Mg2NbRh4In in No. 123 was studied in DFT-r2SCAN, where its calculated E_gap equals 0.00 eV.
ordered Mo0.25W0.75 in No. 71 was studied in PBEsol+DMFT, where its calculated E_gap equals 0.00 eV.
ordered Mg0.4Cd0.6S in No. 44 was studied in mTASK, where its calculated E_gap equals 3.70 eV.
Within DFT-HSE06, ordered Cs0.5Rb0.5BiS2 in No. 5 is found to have a calculated E_gap of 2.63 eV.